Calculated properties

A nitrogen substitutional on antimony in ordered AlSb₀.₁₂₅As₀.₈₇₅ in F-43m, No. 216 (ordered phase of the alloy) was studied in DD-RSH-CAM, where its only stable charge equals 0.00 e.

Er on In's site in zinc-blende InSb in F-43m was studied in DD-RSH-CAM (remark: this method missed its lab check), where its only stable charge equals 0.00 e.

A lithium interstitial in sphalerite ZnTe was studied in r2SCAN+rVV10 with HSE06 band edges (remark: the carriers may be the host's own; a lower state may be missing; a further charge may be stable), where its only stable charge equals 1 e.

A sulfur substitutional on tellurium in ordered Mg₀.₇₅Cd₀.₂₅Te in P-43m, No. 215 (ordered phase of the alloy) was studied in r2SCAN+rVV10 with HSE06 band edges, where its only stable charge equals 0.00 e.

A manganese substitutional on zinc in zinc-blende ZnSe was studied in r2SCAN with HSE06 band edges (remark: a further charge may be stable; this method missed its lab check), where its only stable charge equals 0.00 e.

A bismuth substitutional on arsenic in alpha-As₂Te₃ in C2/m, No. 12 (Wyckoff position 4i, 3-fold coordinated by Te, average bond length 2.67 Å) was studied in r2SCAN+rVV10 with HSE06 band edges (remark: this method missed its lab check), where its only stable charge equals 0.00 e.

Within DFT-HSE06, a platinum interstitial in B1 PbS (remark: a lower state may be missing; a further charge may be stable; this method missed its lab check) is found to have an only stable charge of 0.00 e.

Within r2SCAN with HSE06 band edges, an erbium substitutional on aluminum in luzonite Ga₀.₇₅Al₀.₂₅As (ordered phase of the alloy) is found to have an only stable charge of 0.00 e.

Within r2SCAN with HSE06 band edges, a boron substitutional on indium in ordered In₀.₂₅Al₀.₇₅P in P-43m, No. 215 (ordered phase of the alloy) is found to have an only stable charge of 0.00 e.

Within DD-RSH-CAM, a molybdenum substitutional on bismuth in rhombohedral Bi₂Te₃ in R-3m, No. 166 (remark: this method missed its lab check) is found to have an only stable charge of 0.00 e.